With ωB97X-D3(BJ), we obtain for the transition state of the gas-phase abstraction Rh(acac)(cod) + H → Rh(CH3C(O)CHC(CH2)O)(cod) + H2 (doublet path; acac: acetylacetonate, cod: 1,5-cyclooctadiene) a magnitude of the imaginary frequency of 1482 cm-1, a total Hirshfeld charge on the first reactant's atoms of 0.01 e and a net spin population on the first reactant's atoms of 0.55.
Calculations on the gas-phase reaction WF3 → WF2 + F with PBE0-D3(BJ) (remark: spin-orbit coupling is treated only roughly; a ground state's spin is unsure) yield a reaction enthalpy at 298 K of 544.1 kJ/mol and a reaction entropy at 298 K and 1 bar of 111 J/(mol K).
Calculations on cleavage along the (0001) plane of cobalt (space group P63/mmc) with DFT-PBEsol (remark: this method missed its lab check; leaves out plastic flow and lattice trapping) yield a Griffith mode-I fracture toughness of 1.38 MPa m^0.5.
Calculations on the aqueous cleavage of the Si-N bond of Si(NH2)F2-NHSiH3 (a cluster model of silicon nitride) by acid hydrolysis with H3O⁺ (3 further explicit waters, etchant at 1 mol/L, associative path) with B3LYP-D4/C-PCM (remark: this method missed its lab check; probably overstates the barrier, as another protonated group would leave first; ωB97M-V's Si-N barriers are far below those from measured etch rates) yield a Gibbs energy rise at 25 °C (between the two points that set ωB97M-V's barrier) of 39.4 kJ/mol.
Calculations on the O interstitial (O_i) in wurtzite aluminum nitride (space group P63mc) (charge state -2, C_3v symmetry) with RPBE at r2SCAN's lattice yield a mean distance from O to 3 Al neighbours (for the defect's O) of 1.825 Å.
Calculations on the reaction Ge2H6(g) → GeH3* + GeH3* (dissociative adsorption) at the two atoms of one dimer (bare Si and bare Si) on Br/Si(001)-(2×1), Br-covered everywhere but the reaction site (2.36 nm² simulation cell) with transition-state theory on HSE06-D3(BJ)//r2SCAN+rVV10 with a ωB97M-V cluster correction (remark: r2SCAN+rVV10 missed its lab check on barriers; a lower path may exist) yield a log10 of the rate of crossing the barrier in s⁻¹ (from the gas at 1 Torr, per free site, 400 °C) of 2.4, a log10 of the rate of crossing the barrier in s⁻¹ (from the gas at 1 Torr, per free site, 600 °C) of 2.2, a log10 of the rate of crossing the barrier in s⁻¹ (from the gas at 1 Torr, per free site, 800 °C) of 2.1, a log10 of the rate of crossing the barrier in s⁻¹ (from the gas at 1 Torr, per free site, 1000 °C) of 2.1, a log10 of the rate constant of crossing the barrier in s⁻¹ (from the adsorbed state, 400 °C) of 7.7 and a log10 of the rate constant of crossing the barrier in s⁻¹ (from the adsorbed state, 600 °C) of 8.8.
Calculations on the dissociation of adsorbed CH3C(C)CHC(CH2)CH2 into adsorbed CH3C(C)CC(CH2)CH2 and H on Ru(10-15) with harmonic transition-state theory on optB88-vdW//rev-vdW-DF2 (remark: the same calculation in rev-vdW-DF2 missed its lab check on barriers) yield a log10 of the forward rate constant in s⁻¹ (200 °C) of 6.0, a log10 of the forward rate constant in s⁻¹ (300 °C) of 7.4, a log10 of the forward rate constant in s⁻¹ (400 °C) of 8.3 and a log10 of the backward rate constant in s⁻¹ (300 °C, per site at unit coverages) of 7.1.
With DFT (r2SCAN), we obtain for an In atom (bonded to 6 O; 2.54 Å from the defect) at interstitial H (charge +1; as a hydroxyl; nearest metals In at 2.5 Å, In at 2.6 Å, In at 2.6 Å, In at 2.9 Å and In at 3.1 Å) in non-crystalline In–Ga–Zn oxide with [In]:[Ga]:[Zn] = 10:1:1 (remark: not checked against measurements; a learned potential made the glass; without the cell's charged background, about 0.2 eV higher per unit of positive charge; with the core hole its sign may differ) an initial-state In 1s binding-energy shift (relative to its element's mean in the defect-free film) of -0.01 eV and an initial-state In 1s binding-energy shift (relative to the same atom without the defect) of 0.13 eV.
Calculations on the reaction P=O + H2O → P(OH)-OH of one molecule with one P=O bond in PSG with a 1:8 P:Si atomic ratio (modeled as Si32P4O74) (at one 1.45 Å bond picked for a low transition state and for a low product, with the attacked P bonded to 4 O, and the double bond's O to 1 P) with r2SCAN+rVV10 (remark: barely checked against measurements; the glass is a bond-switching model; probably about 0.2 eV too low, to judge by coupled cluster on molecules) yield a transition-state energy (relative to the free gas and the empty glass) of 0.78 eV and an activation barrier (from the molecule's lowest state beside the bond) of 1.18 eV.
With ωB97M-V/C-PCM//B3LYP-D4, we obtain for the aqueous oxidation of the Si-Si bond of Si(SiH3)2F-SiH3 (a cluster model of silicon) by H2O2 (3 further explicit waters, etchant at 1 mol/L, multistep oxidation) (remark: this method missed its lab check; the change with temperature is unreliable) a log10 of the Eyring rate per bond in s⁻¹ (80 °C, 1 mol/L of etchant) of -1.2.
With LAK on r2SCAN geometries, we obtain for a Zn atom (bonded to 5 O; to 4 O without the defect; 3.54 Å from the defect) at an O vacancy (charge +2; the missing O was bonded to 3 In and 1 Ga; nearest metals Ga at 2.1 Å, In at 2.4 Å, In at 2.4 Å, In at 2.6 Å and In at 3.1 Å) in underdense amorphous InGaZnO4 of density 5.53 g/cm³ (remark: such values missed their lab check; a learned potential made the glass) a quadrupole coupling C_Q of ⁶⁷Zn of -26.7 MHz.
Calculations on the reaction O-Hf(NEt2)3* + H2O → O-Hf(NEt2)2(OH)* + HNEt2 (co-reactant's ligand exchange; following O-H* + Hf(NEt2)4 → O-Hf(NEt2)3* + HNEt2; the grafted Hf is bonded to two O of the surface) on hydroxylated monoclinic HfO2(-111) with 2.3 terminal and 2.3 bridging OH/nm² (1.31 nm² simulation cell) with RPBE//r2SCAN+rVV10 (remark: not checked against measurements) yield an adsorption energy before reaction (negative if bound) of -0.50 eV, a reaction energy (from the separated reactants to the separated products) of -2.44 eV and a reaction energy (from the separated reactants to the adsorbed products, before desorption) of -0.08 eV.
Calculations on the Si-terminated MoSi2(10-11) slab (hexagonal bulk structure) with Mo(PF3)6 adsorbed with detailed balance with unit sticking on optB88-vdW//rev-vdW-DF2 (remark: the same calculation in rev-vdW-DF2 missed its lab check on binding energies) yield a log10 of the desorption rate constant in s⁻¹ (200 °C) of 11.4, a log10 of the desorption rate constant in s⁻¹ (300 °C) of 12.5 and a log10 of the desorption rate constant in s⁻¹ (400 °C) of 13.3.
Calculations on a Re vacancy (VRe) in Al-Re compound Al6Re (space group Cmcm) with RPBE + transition-state theory with r2SCAN vibrations (remark: the same calculation in r2SCAN missed its lab check on diffusion in compounds; a lower path may exist; may not be converged with the cell's size) yield a log10 of the defect's own diffusion coefficient in cm²/s at 300 °C (along a) of -35.4.
Calculations on an isolated neutral F–Ru atom pair (lowest state found, referenced to the free atoms) with scalar-relativistic PBE0 (remark: not checked against measurements) yield an interaction energy (0.2 Å apart) of 7507.2 eV, an interaction energy (0.25 Å apart) of 4664.2 eV, an interaction energy (0.3 Å apart) of 3033.7 eV, an interaction energy (0.35 Å apart) of 2065.4 eV, an interaction energy (0.4 Å apart) of 1465.0 eV and an interaction energy (0.45 Å apart) of 1070.3 eV.
Calculations on the dissociation of adsorbed SiHCl2 into adsorbed SiCl2 and H on Mo(321) with harmonic transition-state theory on RPBE//rev-vdW-DF2 (remark: a reactant or product has no intact minimum; further bonds break past the saddle) yield a log10 of the forward rate constant in s⁻¹ (200 °C) of 12.5, a log10 of the forward rate constant in s⁻¹ (300 °C) of 12.6 and a log10 of the forward rate constant in s⁻¹ (400 °C) of 12.7.
Calculations on the aqueous oxidation of the Ge-Si bond of Ge(SiH3)3-SiH3 (a cluster model of SiGe) by HO2⁻ (3 further explicit waters, etchant at 1 mol/L, multistep oxidation) with ωB97M-V/SMD//B3LYP-D4 (remark: this method missed its lab check; the vibrations don't confirm a saddle; a lower path may exist; ωB97M-V's barriers for Ge and SiGe are far above those from measured etch rates) yield a Gibbs energy barrier at 25 °C (largest rise from the reactants or any minimum reached first) of 33.8 kJ/mol, a log10 of the Eyring rate per bond in s⁻¹ (25 °C, 1 mol/L of etchant) of 6.9 and a log10 of the second-order Eyring rate constant per bond in L mol⁻¹ s⁻¹ (25 °C, dilute limit) of 6.9.
With r2SCAN with semicore states, we obtain for an In atom (bonded to 5 O at 2.08 to 2.21 Å) (the 3rd highest in coupling of 3 such) in amorphous In2O3 (a-In2O3) (defect-free, melt-quenched sample 1) (remark: such values missed their lab check, which had only other elements; a learned potential made the glass) a quadrupole coupling C_Q of ¹¹⁵In of -203 MHz.
Calculations on the gas-phase ion-pair formation e⁻ + Y(OMe) → Y⁺ + OCH3⁻ + e⁻ with PBE0-D3(BJ)//ωB97X-D3(BJ) (remark: not checked against measurements; a ground state's spin is unsure) yield a thermochemical threshold energy at 0 K of 9.81 eV.
Calculations on the bound vacancy–carbon pair in rhodium (space group Fm-3m) (relative to the vacancy-free host, C adjacent to 5 Rh, CH4 as C source and H2 as by-product) with RPBE on rescaled r2SCAN geometries (remark: not checked against measurements) yield a solution energy (without zero-point energy) of 3.51 eV and a solution energy (with zero-point energy from r2SCAN) of 2.97 eV.
Calculations on Mn on La's site in hexagonal La2O3 (space group P-3m1) (net spin 4 μB at charge 0 and 5 μB at charge -1) with HISS + one-dimensional multiphonon theory with HSE06 coupling (remark: a lower electronic state was found; the carrier changes its orbital on the way; one vibration describes it poorly; such values missed their lab check badly, and real capture can be far faster) yield a direct multiphonon capture cross-section at 300 K (electron capture at charge 0) of 9.8e-17 cm².
Calculations on AsH3 adsorbed on amorphous Si3N4 with 4.3 NH2 and 4.3 NH per nm² (coverage 0.86 per nm², intact) with ωB97M-V//r2SCAN+rVV10 (remark: not checked against measurements; one small patch, and a learned potential made the glass; the surface is metastable, as it has a lower form) yield an adsorption energy (negative if bound) of -0.39 eV.
With rev-vdW-DF2, we obtain for the bond-breaking step that turns adsorbed CH3CHCH into adsorbed CH2CHCH plus hydrogen adatom on Al/Rh-terminated RhAl(110) (remark: this method missed its lab check) an activation barrier from the adsorbed reactant of 1.02 eV.
With DFT (r2SCAN), we obtain for the N interstitial (N_i) in titanium disilicide (space group Cmcm) (remark: another form has nearly the same energy) a relaxation volume (216-site supercell) of 9.0 Å³, a distance from the defect atom to the nearest Si atom of 1.75 Å and a Bader charge of the N defect atom of -2.30 e.
Calculations on the Lu-Ni compound LuNi (space group Pnma) (r²SCAN geometry, b < c < a setting) with DFT-PBEsol yield a ballistic conductance per area (across the (111) plane) of 0.577 ×10¹⁵ S/m².
With transition-state theory on HSE06-D3(BJ) on r2SCAN+rVV10 geometries, we obtain for a free-standing graphene sheet with one S atom on it and a V_6 pore (one missing hexagon) whose 6 edge atoms are replaced by O (remark: not checked against measurements; assumes that the spin changes freely; rough, by a factor of ten or more; no tunnelling) a log10 of the rate of crossing the barrier through the sheet in s⁻¹ (from where it lands, 25 °C) of -18.7 and a log10 of the rate of crossing the barrier through the sheet in s⁻¹ (from where it lands, 400 °C) of -0.8.
With hybrid DFT (HSE06), we obtain for a C-on-Ti substitution (CTi) in anatase titanium dioxide (remark: this charge state isn't settled) a distance from the C atom to its nearest neighbour, O (charge +4) of 1.27 Å, a displacement of the C atom from the lattice site (charge +4) of 1.21 Å, a distance from the C atom to its nearest neighbour, O (charge +3) of 1.26 Å, a displacement of the C atom from the lattice site (charge +3) of 1.17 Å, a distance from the C atom to its nearest neighbour, O (charge 0) of 1.27 Å and a displacement of the C atom from the lattice site (charge 0) of 1.17 Å.
With ωB97X-D3(BJ), we obtain for gaseous SnMe3(Me-amd)⁺ (doublet, cation of: (N,N'-dimethylacetamidinato)trimethyltin) a smallest C-Sn-N angle of 80 degrees, a largest C-Sn-N angle of 147 degrees and a N-Sn-N angle of 49 degrees.
Calculations on one Ar atom in BPSG dielectric containing three boron and two phosphorus atoms per 14 silicon atoms (represented by Si28B6P4O75) (at the bottleneck of one simulation cell, in a ring of 5 Si, 1 B, 1 P and 7 O atoms, centered 2.04 Å from the nearest atom of the unperturbed glass, shortest contact Ar–O 2.60 Å) with r2SCAN+rVV10 (remark: not checked against measurements; the glass is a bond-switching model) yield a barrier to permeation (highest point of the easiest path through the glass, relative to the free gas) of 0.98 eV, a barrier to diffusion (highest point of the easiest path through the glass, relative to the lowest site) of 1.17 eV and a zero-point correction to the barrier to permeation of 0.03 eV.
Calculations on the aqueous cleavage of the Si-N bond of Si(NH2)3-NHSi(OH)3 (a cluster model of silicon nitride) by HF2⁻ (3 further explicit waters, etchant at 1 mol/L, associative path) with ωB97M-V/SMD//B3LYP-D4 (remark: this method missed its lab check) yield an electronic energy of the reactant complex relative to the separated reactants of -84.9 kJ/mol, an electronic energy of the first transition state relative to the separated reactants (Si-F forms) of -56.9 kJ/mol, an electronic energy of the first intermediate relative to the separated reactants (adduct) of -107.4 kJ/mol, an electronic energy of the second transition state relative to the separated reactants (2 H transfers) of -56.7 kJ/mol, an electronic energy of the second intermediate relative to the separated reactants (adduct) of -114.7 kJ/mol and an electronic energy of the third transition state relative to the separated reactants (H transfer) of -81.3 kJ/mol.
Calculations on the reaction O-H* + HfCp2Cl2 → O-Hf(C5H5)Cl2* + CpH (HfCp2Cl2 = dichlorobis(cyclopentadienyl)hafnium) on amorphous MoO3 with 4.1 OH per nm² (a model of molybdenum's native oxide) (1.46 nm² cell, gas at 10 Pa) with transition-state theory on rev-vdW-DF2//r2SCAN+rVV10 (remark: this method missed its lab check on sticking probabilities; an upper limit; from a constrained structure, not a true saddle; one patch of a glass that a learned potential made; with estimated vibrations) yield a log10 of the rate constant of the reaction from the adsorbed state in s⁻¹ (250 °C) of 3.2.
With CCSD(T)//ωB97X-D3(BJ), we obtain for the gas-phase dissociation SiHMeCl2 → SiHCl2 + CH3 (remark: not checked against measurements) a bond dissociation energy at 0 K of 3.96 eV.